Simulation summary

We ran DFT-r2SCAN on the (110) face of Au₃Cu₂ (space group I4/mmm, No. 139) (film thickness 4.0 Å) (remark: doubtful) and found that its DOS within ~0.2 eV of E_F is 0.293 states/eV per atom.